tetragonal molybdenum boride (Mo3B2) (space group #127) / r2SCAN / mean ε2 over 800–2500 nm (interband only, no Drude term): 61
monoclinic cesium gold iodide (Cs6Au5I) (space group #12) / r2SCAN / Cs 5p electron count per atom (filled states): 6.0 / centroid of the occupied Cs 5p PDOS (E_VBM = 0): -7.66 eV / Au 5d electron count per atom (filled states): 10 / centroid of the occupied Au 5d PDOS (E_VBM = 0): -1.23 eV / I 5p electron count per atom (filled states): 5.7 / centroid of the occupied I 5p PDOS (E_VBM = 0): -1.16 eV
monoclinic cesium rubidium indium bromide (Cs2Rb3InBr6) (space group #12) / r2SCAN+rVV10 / effective electron mass in the b direction: 0.42 m0 / me* along c: 0.76 m0 / me* (⊥ bc): 6.0 m0
LiBi2InO6 (space group R3) / r2SCAN shifted to the HSE06 gap / calculated blueshift of the absorption onset from the bandgap: 0.29 eV / energy at which direct absorption first reaches 10 per micrometre: 2.27 eV / direct contribution to the absorption coefficient at 589 nm: 0.00 per μm / ideal solar cell efficiency for a 0.5 μm thick absorber with direct absorption only: 14.7 %
cubic NpAl2 intermetallic (space group #227) / r2SCAN / Np 6d partial density of states at the Fermi level per eV per Np atom: 0.60 / Np 5f partial density of states at the Fermi level per eV per Np atom: 0.47 / Al 3p partial density of states at the Fermi level per eV per Al atom: 0.23
monoclinic thallium yttrium plutonium telluride (Tl3Y2PuTe6) (space group #12) / r2SCAN+rVV10 / volume: 34.6 Å3/atom
orthorhombic cesium lanthanum chloride (CsLaCl4) (space group #62) / r2SCAN+rVV10 / hull distance: 7 meV atom⁻¹ / cohesive energy per atom: 4.42 eV atom⁻¹ / crystal density: 3.95 g cm⁻³
monoclinic silver copper chloride (Ag2Cu3Cl8) (space group #12) / r2SCAN+U / hull distance: 27 meV atom⁻¹ / crystal density: 3.93 g cm⁻³
triclinic tin(II) sulfide (space group #2) / r2SCAN+rVV10 / shear modulus μ: 18.6 GPa / tensile modulus: 43.1 GPa / transverse contraction ratio: 0.16 / crystal density: 5.05 g cm⁻³ / inverse volume compressibility: 20.2 GPa / universal anisotropy factor AU: 0.65; vs experimental value: SnS (Pnma): shear modulus 14.5 GPa (ultrasonic pulse echo), Young's modulus 39.6 GPa (ultrasonic pulse echo), Poisson's ratio 0.37 (ultrasonic pulse echo); SnS (alpha): bulk modulus 36.6 GPa; SnS (herzenbergite, Pnma): density 5.197 g/cm³ (calculated from X-ray cell)
PuMnGe (space group P63/mmc) / r2SCAN / interband contribution to ε2 at 0.5 eV: 12 / interband contribution to ε2 at 0.75 eV: 18 / interband contribution to ε2 at 1 eV: 33 / interband contribution to ε2 at 1.25 eV: 33 / interband contribution to ε2 at 1.5 eV: 22 / interband contribution to ε2 at 2 eV: 19
Sr8Si11 (space group Imm2) / r2SCAN / volume: 25.8 Å3/atom
orthorhombic Y2PtAuAl4 intermetallic (space group #38) / r2SCAN / interband contribution to ε2 at 0.5 eV: 21 / interband contribution to ε2 at 0.75 eV: 17 / interband contribution to ε2 at 1 eV: 18 / interband contribution to ε2 at 1.25 eV: 24 / interband contribution to ε2 at 1.5 eV: 27 / interband contribution to ε2 at 2 eV: 25